Calculated properties

| Formula | Symmetry | Case | Theory | Remark | Result |
|---|---|---|---|---|---|
| Mn4YBaP4 | P4/mmm | at 3 gigapascals | LDA | - | net spin moment 0.65 Bohr magnetons per atom |
| La2SrTe2F4 | I4/mmm | - | PBEsol | - | electron band mass 0.44 m₀ |
| CoCrTa2 | P4/mmm | - | PET-OMat-S (machine-learned potential) | - | K_0 211 GPa |
| NbRb3O4 | I-42m | - | r2SCAN | - | elastic stiffness coefficient c13 27.96 GPa; elastic stiffness coefficient c33 38.19 GPa; elastic stiffness coefficient c44 9.57 GPa; Poisson's ratio ν_H in the Hill approximation 0.385; longitudinal sound velocity v_l (polycrystalline) 3.459 km/s; speed of sound (shear waves, polycrystal) 1.494 km/s |
| Hg3ZnS2Se2 | Cmm2 | -1% uniaxial strain along [100] | PBEsol | - | calculated band-gap energy 0.00 eV |
| LaNiO6Br | P312 | on the lattice of LaNiO6I | HISS | - | K_0 109 GPa |
| FeBi2F8 | C2/m | +1.5% biaxial strain in the (001) plane | r2SCAN | - | largest local magnetic moment (spin contribution) 3.539 μB; strain energy per atom 2.144 meV/atom; avg. in-plane stress (+ = tension) 1.583 GPa |
| Cu3Au3P2S8 | P1 | - | MS0 | doubtful: it includes the strain energy of another functional's geometry | enthalpy of formation -0.11 eV per atom |
| BaLa2SnO6 | R-3 | - | WC | - | Debye temperature from elastic constants 328.5 K |
| AlCuZr | Imma | uniaxially strained by -3% along [010] | r2SCAN | - | volume 15.9 Å^3/atom |
| ZnRhTe | F-43m | -1.2% biaxial strain in the (110) plane | PBEsol | - | density of electronic states g(E) within roughly 0.2 eV on either side of the Fermi level 0.456 states/eV per atom; avg. Fermi velocity v_F 6.308 10⁵ m/s; strain energy per atom 2.336 meV/atom; avg. in-plane stress (+ = tension) -1.539 GPa |
| GaPd5Zr | P4/mmm | - | SG4 | - | elastic stiffness coefficient c33 248.1 GPa; elastic stiffness coefficient c44 85.66 GPa; Poisson's ratio ν_H in the Hill approximation 0.315; longitudinal sound velocity v_l (polycrystalline) 5.136 km/s; speed of sound (shear waves, polycrystal) 2.671 km/s; Debye temperature from elastic constants 354.8 K |
| AgPd2Hg | Fm-3m | - | PET-OMat-S (machine-learned potential) | - | enthalpy of formation -0.15 eV per atom |
| W5V2 | C2/m | - | r2SCAN | - | density of electronic states g(E) within roughly 0.2 eV on either side of the Fermi level 0.418 states/eV per atom |
| C26H34N4 | P-1 | at 1 gigapascals | HSE06+D3 | - | calculated band-gap energy 2.37 eV |
| PbHgSeTe | R3m | - | PBEsol | without LO-TO splitting | highest Γ-point phonon frequency 144 cm-1 |